With PBEsol, we obtain for ordered Ta0.75Nb0.25NiSi (Pm, monoclinic) an incompressibility of 234 GPa.
Calculations on Ag substituting for Ta in Ta2N (P-31m) (1 in 18) with PET-MAD-S 1.6 (machine-learned potential) yield an energy of substitution of 3.40 eV.
With PBEsol, we obtain for the (010) face of Pt3S2Se2Te2 (Cm, monoclinic) (5.8 Å thick film) a density of states within about 0.2 eV of the Fermi energy of 0.380 states/eV per atom.
With PBEsol, we obtain for KTcO3 (P2_1/m, monoclinic) a cell volume per atom of 20.9 A^3/atom.